DFT results

r2SCAN gives rhombohedral B2CaGa2O7 (No. 167) a theoretical density of 3.16 g/cm^3, an E_compound − E_competing phases of 38 meV per atom and a cohesion energy of 5.88 eV/atom.

r2SCAN gives ScPtP (Pnma) a theoretical density of 9.50 g/cm^3, an E_compound − E_competing phases of -10 meV per atom, a cohesion energy of 5.72 eV/atom and a density of states at the Fermi energy of 0.05 per eV per atom.

r2SCAN gives tetragonal AgAs2ClIr2 (No. 139) a theoretical density of 8.77 g/cm^3, an E_compound − E_competing phases of 94 meV per atom, a cohesion energy of 4.42 eV/atom and a density of states at the Fermi energy of 0.15 per eV per atom.

r2SCAN+U+rVV10 gives BiAsTe3 (C2/m) a theoretical density of 6.91 g/cm^3 and an E_compound − E_competing phases of 28 meV per atom.